DFT results

| Compound | Symmetry | Case | Method | Theoretical bandgap energy [eV] |
|---|---|---|---|---|
| ordered In$_{0.2}$Ga$_{0.8}$As$_{0.4}$Sb$_{0.6}$ | I-4m2 | (100) facet, 6.4-Å-thick slab | HISS | 0.5 |
| AgCu$_{4}$ | P4/mmm | - | hybrid DFT (HSE06) | 0.0 |